DFT results

Compound	Symmetry	Case	Method	Remark	Result
V₈Rh	I4/mmm	neutral Va_V (next to 8 V), simulation box of 27 atoms	r²SCAN	-	density of states within about 0.4 eV of the Fermi level 1.112 states/eV per atom
La₂BiS	R3̄m	Ba_La, on 1 of 14 sublattice sites	GGA-PBEsol	-	substitution energy 0.5 eV
(110)-oriented Sr₂In₃Bi₂ surface	C2/m	14.2 Å thin film	r²SCAN	doubtful: this method may have relaxed the cell to another structure than the given one	surface energy 0.3 J/m²
Sb₆Se₄S₂Te₃	P1̄	-	PET-OMat-S+D3(BJ) (machine-learned potential)	doubtful: it relaxed to a cell whose proportions differ from the given one's by over 8%	bulk modulus 35 GPa
(110)-oriented ZnCN₂ surface	I4̄2d	12.4 Å thin film	EV93	-	electron affinity 2.2 eV
ZrNbCN	Pmm2	neutral Zr vacancy (next to 4 C and 2 N), 32-atom cell	r²SCAN	-	mean outward shift of the defect site's first shell of neighbours 0.047 Å; largest shift of a host atom 0.169 Å
TiHfTaSe₆	P1	neutral Va_Se (next to 2 Hf and 1 Ta), simulation box of 36 atoms	HSE06+D3(BJ)	-	density of states within about 0.4 eV of the Fermi level 0.301 states/eV per atom
SrAlVO5	C2/c	-	r²SCANh	-	calculated widest gap near the Fermi level 3.521 eV; calculated gap between filled and empty levels 3.521 eV
In₃GaN₂As₂	Amm2	neutral N_As, 32-atom supercell, elemental reference states	PET-OMat-S (machine-learned potential)	-	defect formation energy 0.5 eV
BaCaAu₂As₂	P3̄m1	neutral Ca_Ba, 24-atom supercell, elemental reference states	GGA-PBEsol	-	defect formation energy 0.5 eV
(001)-oriented Sn₂HgBi₂ surface	P1̄	11.5 Å thin film	DFT-LDA	-	density of states within about 0.2 eV of the Fermi level 0.576 states/eV per atom
MgZn₂SeTe₂	P3m1	neutral Zn_Te (next to 3 Mg and 1 Zn), 24-atom supercell, elemental reference states	optPBE-vdW	doubtful: it includes the strain energy of another functional's geometry	defect formation energy 3.3 eV